Calculated properties

Hf<sub>3</sub>Se<sub>2</sub>, neutral hafnium-site vacancy (VHf) (8-fold site) in a sheet, 20-atom simulation cell, Hf-rich chemical potentials / HSE (remark: doubtful: it includes the strain energy of another functional's geometry) / E<sub>form</sub>: 1.87 eV
Ga7P6Sb (R3m), neutral Ga vacancy (site 6 of 7), 42-atom cell, from the pure elements / PBEsol+D3(BJ) (remark: doubtful: it includes the strain energy of another functional's geometry) / E<sub>form</sub>: 3.98 eV
Sn<sub>6</sub>Ni<sub>5</sub>Mg<sub>4</sub> (Cm), neutral magnesium-site vacancy (VMg) (site 3 of 4), relative to the pure elements, supercell of 45 atoms / HSE (remark: doubtful: it includes the strain energy of another functional's geometry) / E<sub>form</sub>: 2.23 eV
TaOCl<sub>2</sub>Br (C2/m), neutral bromine-site vacancy (VBr), relative to the pure elements, supercell of 30 atoms / vdW-DF2 (remark: doubtful: it includes the strain energy of another functional's geometry) / E<sub>form</sub>: 2.37 eV
PdSn2 (Fm-3m), neutral O interstitial, 24-atom cell, Pd-rich / HSE (remark: doubtful: it includes the strain energy of another functional's geometry) / E<sub>form</sub>: -0.01 eV
Sc5Si2Te (Fmmm), neutral Si-on-Te antisite, 32-atom cell, from the pure elements / PET-MAD-S 1.6 (machine-learned potential) / E<sub>form</sub>: 1.06 eV
Pd<sub>2</sub>ScY (Fm-3m), neutral scandium-site vacancy (VSc), relative to the pure elements, supercell of 32 atoms / PET-OMat-S (machine-learned potential) / E<sub>form</sub>: 1.46 eV
Si<sub>4</sub>C<sub>3</sub>Ge (Pmn2<sub>1</sub>), neutral silicon-site vacancy (VSi) (next to 3 C and 1 Ge), relative to the pure elements, supercell of 32 atoms / PET-OMat-S (machine-learned potential) / E<sub>form</sub>: 0.79 eV
Ag<sub>5</sub>Au<sub>7</sub> (C2/m), neutral silver-site vacancy (VAg) (next to 4 Ag and 8 Au), 36-atom simulation cell, Au-rich chemical potentials / HSE (remark: doubtful: it includes the strain energy of another functional's geometry) / E<sub>form</sub>: 0.68 eV
TaNi6Zn (P-6m2), neutral Zn-on-Ni antisite (site 1 of 2), 24-atom cell, from the pure elements / PET-OMat-S (machine-learned potential) / E<sub>form</sub>: 0.20 eV
Sc2TiMnSi2 (P-4m2), neutral H interstitial, 24-atom cell, from the pure elements / MACE-MPA-0 (machine-learned potential) / E<sub>form</sub>: -0.74 eV
Al<sub>2</sub>Ti<sub>6</sub>O (Fm-3m), neutral aluminum-site vacancy (VAl), relative to the pure elements, supercell of 36 atoms / MACE-MPA-0 (machine-learned potential) / E<sub>form</sub>: 3.24 eV
In2AlP3 (P21), neutral Al vacancy, 24-atom cell, from the pure elements / PET-OMat-S (machine-learned potential) / E<sub>form</sub>: 3.92 eV
InAgSe<sub>2</sub>O<sub>8</sub> (C2/m), neutral oxygen-site vacancy (VO) (site 1 of 3), relative to the pure elements, supercell of 36 atoms / HSE / E<sub>form</sub>: 1.01 eV
Ca<sub>5</sub>Ge<sub>3</sub>H (I4/mcm), neutral interstitial hydrogen (H<sub>i</sub>), relative to the pure elements, supercell of 36 atoms / HSE (remark: doubtful: it includes the strain energy of another functional's geometry) / E<sub>form</sub>: -0.27 eV
Zn<sub>3</sub>Rh<sub>4</sub>Mg (R-3m), neutral zinc-site vacancy (VZn) (site 2 of 2), relative to the pure elements, supercell of 32 atoms / HSE (remark: doubtful: it includes the strain energy of another functional's geometry) / E<sub>form</sub>: 3.50 eV
Al<sub>5</sub>Cu (P-3m1), neutral aluminum-site vacancy (VAl) (site 2 of 3), 24-atom simulation cell, Cu-rich chemical potentials / MACE-MPA-0 (machine-learned potential) / E<sub>form</sub>: 0.70 eV
Al<sub>2</sub>Cu<sub>3</sub>Ti<sub>5</sub> (P3m1), neutral antisite aluminum on the copper sublattice (AlCu) (site 2 of 3), relative to the pure elements, supercell of 40 atoms / r2SCAN+D3(BJ) (remark: doubtful: it includes the strain energy of another functional's geometry) / E<sub>form</sub>: -0.79 eV
PdVS<sub>2</sub> (P-6m2), neutral antisite sulfur on the palladium sublattice (S<sub>Pd</sub>), relative to the pure elements, supercell of 36 atoms / HSE (remark: doubtful: it includes the strain energy of another functional's geometry) / E<sub>form</sub>: 1.21 eV
NbGe<sub>2</sub> (P6<sub>4</sub>22), neutral antisite niobium on the germanium sublattice (NbGe), 27-atom simulation cell, Ge-rich chemical potentials / r²SCAN / E<sub>form</sub>: 2.20 eV
Pd<sub>9</sub>SrBa<sub>2</sub> (C2/m), neutral barium-site vacancy (VBa), relative to the pure elements, supercell of 36 atoms / r2SCAN+SOC (remark: doubtful: it includes the strain energy of another functional's geometry) / E<sub>form</sub>: 2.86 eV
GaIn<sub>3</sub>As<sub>4</sub> (P3m1), neutral indium-site vacancy (VIn) (site 2 of 3), relative to the pure elements, supercell of 32 atoms / PET-OMAD-S (machine-learned potential) / E<sub>form</sub>: 3.11 eV
Pt4SSe5Te2 (Pm), neutral Pt vacancy (next to 1 S, 3 Se and 2 Te), 24-atom cell, from the pure elements / r2SCAN+D3(BJ) / E<sub>form</sub>: 2.90 eV
InGa4AsSb4 (Cm), neutral Ga vacancy (next to 1 As and 3 Sb), 30-atom cell, from the pure elements / PET-OMat-S (machine-learned potential) / E<sub>form</sub>: 2.08 eV